DFT results

## Mg2ScSbO6 in R3, (2-1-16) surface
r2SCAN meta-GGA results
surface energy per unit area: 1.72 J m⁻²

## Mg₆AgIn₃ intermetallic in P2₁/m, (311̄)-oriented surface
r2SCAN meta-GGA results
surface energy per unit area: 0.54 J m⁻²

## MgGa₂Te₂Se₂ in C2, (120)-oriented surface
r2SCAN+rVV10 results
surface energy per unit area: 0.57 J m⁻²

## Ag₈Ga₇AlO₁₆ (silver gallium aluminum oxide) in R3̄m, (011̄2)-oriented surface
r2SCAN meta-GGA results
surface energy per unit area: 0.83 J m⁻²

## Nb2P4O15 in P21, (100) surface
r2SCAN meta-GGA results
remark: perhaps lowered by a distortion
surface energy per unit area: 0.75 J m⁻²

## ZrTa2C in Cmmm, (021) surface
r2SCAN+rVV10 results
surface energy per unit area: 2.87 J m⁻²

## Hg2SnSiP4 in I-4, (121) surface
r2SCAN+rVV10 results
surface energy per unit area: 0.82 J m⁻²

## NaUF₆ (sodium uranium fluoride) in Fm3̄m, (210)-oriented surface
r2SCAN+rVV10 results
remark: perhaps lowered by a distortion
surface energy per unit area: 0.20 J m⁻²

## YCu₄Si₂ (yttrium copper silicide) in Cmmm, (151)-oriented surface
r2SCAN meta-GGA results
surface energy per unit area: 1.53 J m⁻²

## AuGe₁₅Te₈Se₈ in P1, (103)-oriented surface
r2SCAN meta-GGA results
surface energy per unit area: 0.19 J m⁻²

## Tb₂Ni₂Al intermetallic in Immm, (112)-oriented surface, non-spin-polarized
r2SCAN meta-GGA results
surface energy per unit area: 1.32 J m⁻²

## MgTi₂O₄ (magnesium titanium oxide) in R3m, (011̄2)-oriented surface
r2SCAN meta-GGA results
surface energy per unit area: 1.37 J m⁻²